Calculated properties

Within r²SCAN, MnAu8Cu2 [C2/m] is found to have an average volume per atom of 16.3 Å³/atom. Within MACE-MPA-0 (machine-learned potential), AuO [C2/c] is found to have an average volume per atom of 16.8 Å³/atom. Within HSE, the (010) face of nickel(II) metavanadate (NiV2O6) [Amm2] (8.0 Å thick layer) is found to have a maximum spin magnetic moment on a single atom of 1.733 μ_B. The (001) face of IrCo8 [I4/mmm] (7.0 Å thick layer) was studied in r²SCAN, where its surface energy σ equals 2.46 J/m^2. Within r²SCAN, a neutral Co antisite on the B site in Ti3Co5B2 [P4/mbm] (supercell size: 40 atoms) is found to have an average DOS within approximately ±0.4 eV of the Fermi level of 0.501 states/eV per atom. Within GGA-PBEsol, NbVCr4 [F-43m] is found to have an average DOS within approximately ±0.4 eV of the Fermi level of 1.196 states/eV per atom. Within DFT-LDA, a substitutional Ge impurity at the B site in GaAlBN3 [P21] (site fraction 1/6) is found to have a cell spin magnetic moment of 0.926 μ_B and a maximum spin magnetic moment on a single atom of 0.337 μ_B. LaAu [Pnma] was studied in rMS-RPBEl (remark: doubtful: it includes the strain energy of another functional's geometry), where its E_f equals -0.87 eV atom⁻¹. Within rev-vdW-DF2, a neutral Te monovacancy (site 1 of 7) in Pb2Cd5Te7 [P1] (28-site supercell, all Δμ = 0 relative to the elemental phases) (remark: doubtful: it includes the strain energy of another functional's geometry) is found to have a ΔEf of 1.79 eV. Within r²SCAN, a neutral Na monovacancy (site 1 of 2) in Na2ScAgCl6 [R3] (supercell size: 30 atoms) is found to have a cell spin magnetic moment of 1 μ_B and a maximum spin magnetic moment on a single atom of 0.191 μ_B. Within optB88-vdW, MgLaPt [P4/nmm] is found to have an average DOS within approximately ±0.4 eV of the Fermi level of 0.705 states/eV per atom. Within MVS, Hg substituting for Au in K3NaAu2Sb2 [Pm] (1 in 8) is found to have a computed largest Eg near the Fermi energy of 0.777 eV and a computed energy gap between occupied and unoccupied states of 0.000 eV. Within PET-OMat-S+D3(BJ) (machine-learned potential), Zr2Sn3Se10 [C2/m] is found to have a min. optical phonon freq. at Γ (imag. as negative) of 38.48 1/cm. A two-dimensional structure of MoVS4 [Cm] (thickness of 2 layers) was studied in r2SCAN+D3(BJ), where its work function equals 6.17 eV. A neutral Te-on-As antisite in Sc3As2Te [I4/mmm] (30-atom cell, from the pure elements) was studied in GGA-PBEsol, where its ΔEf equals 0.23 eV. Within r2SCAN+D3(BJ), a neutral C interstitial in Zr10Si7 [P-31m] (34-atom cell, Si-rich) is found to have a ΔEf of -1.02 eV. The (100) face of ScRuPtSn [I-4m2] (10.7 Å thick layer) was studied in r2SCAN+SOC, where its average DOS within approximately ±0.2 eV of the Fermi level equals 0.490 states/eV per atom. Within r²SCAN, a substitutional Hf impurity at the Zr site (site 4 of 4) in Zr4VCN4 [Cm] (site fraction 1/12) is found to have an a-axis lattice constant of 5.553 angstrom, a b-axis length of 3.207 angstrom, a length of lattice vector c of 13.04 angstrom, an average distance from the dopant site to its 6 nearest neighbors of 2.253 angstrom and a lattice volume change on a per-atom basis of -0.267 %. A neutral Te monovacancy (site 2 of 3) in Pb3SeTe2 [P-1] (supercell size: 24 atoms) was studied in HSE, where its computed energy gap between occupied and unoccupied states equals 0.146 eV. Within PET-MAD-S 1.6+D3(BJ) (machine-learned potential), a two-dimensional structure of bismuth selenide bromide (BiSeBr) [P63mc] (thickness of 4 layers) is found to have a cleavage energy of 0.29 J/m^2. Within r2SCAN+SOC, a substitutional Pb impurity at the Zr site (6-fold site) in Zr3AlC2 MAX phase (site fraction 1/18) is found to have a substitution energy of 8.00 eV. The (11-20) surface of NiAg2Al5 [R3m] (4.3 Å film) was studied in HSE (remark: doubtful: the cells may differ in a second way, such as a distortion that only some of them made, so their differences needn't come from the stated change), where its work function equals 4.42 eV. A neutral S antisite on the Sn site in Sn2Pt2SSe7 [P1] (supercell size: 36 atoms) was studied in r2SCAN+rVV10, where its computed largest Eg near the Fermi energy equals 0.732 eV and its computed energy gap between occupied and unoccupied states equals 0.732 eV. A neutral Hg vacancy (site 1 of 3) in Hg3Zn5S8 [Pm] (32-atom cell) was studied in r²SCAN, where its average outward displacement of the defect's nearest neighbors equals -0.139 angstrom and its largest atomic shift in the host crystal equals 0.328 angstrom. Within r²SCAN, Ni substituting for Zn (site 1 of 4) in MgZn7O8 [C2/m] (1 in 21) is found to have a cell spin magnetic moment of 2 μ_B and a maximum spin magnetic moment on a single atom of 1.656 μ_B. The (100) surface of LiAgMoO4 [I-4] (5.0 Å film) was studied in r²SCAN, where its IP equals 7.00 eV. GaAlS3 [Cmc21] was studied in DD-RSH-CAM, where its computed largest Eg near the Fermi energy equals 3.970 eV and its computed energy gap between occupied and unoccupied states equals 3.970 eV. Within DFT-LDA, the (100) face of Zr2Co2Sn [P4/mbm] (14.2 Å thick layer) is found to have an average DOS within approximately ±0.2 eV of the Fermi level of 0.776 states/eV per atom. The (110) face of HgZnSSe [P2221] (4.1 Å thick layer) was studied in AM05, where its computed bandgap equals 2.21 eV. Ba2Sr2Zn [I4/mmm] was studied in PET-OMAD-S (machine-learned potential), where its E_f equals -0.05 eV atom⁻¹. A substitutional Ni impurity at the Pt site in Pt3In2 [P63/mmc] (site fraction 1/24) was studied in PET-OMat-S (machine-learned potential), where its substitution energy equals 0.61 eV. The (001) face of Y2Hf2N3 [C2/m] (16.4 Å thick layer) was studied in HSE, where its computed bandgap equals 0.00 eV.